* C3Si7 (R3m): MS-B86bl formation energy from the elements 0.35 eV per atom
* In3Fe2Mn (Cmmm): LDA (remark: doubtful: it includes the strain energy of another functional's geometry) formation energy from the elements 0.30 eV per atom
* Ti4Ag (I4/mmm): PET-OMat-S (machine-learned potential) formation energy from the elements -0.02 eV per atom
* ordered CuAl0.5Ga0.5S2 (I-4): WC formation energy from the elements -0.74 eV per atom
* MgLu3C (Pm-3m): PBEsol formation energy from the elements -0.23 eV per atom
* AgLiSe (F-43m): PET-OMAD-S (machine-learned potential) formation energy from the elements -0.64 eV per atom
* InRbAsH (P3m1): optPBE-vdW formation energy from the elements -0.36 eV per atom
* CrB-type YGe (Cmcm): LDA (remark: doubtful: it includes the strain energy of another functional's geometry) formation energy from the elements -0.98 eV per atom
* ordered Mg0.25Hg0.75O (Pmmm): r2SCAN formation energy from the elements -0.85 eV per atom
* ordered ScOI0.75Br0.25 (Cm): HSE06+D3(BJ) formation energy from the elements -3.01 eV per atom
* Zn2Hg3CdS6 (P3m1): PBEsol+D3(BJ) (remark: doubtful: it includes the strain energy of another functional's geometry) formation energy from the elements -0.49 eV per atom
* PtCu2Nb (P4/mmm): LAK formation energy from the elements -0.06 eV per atom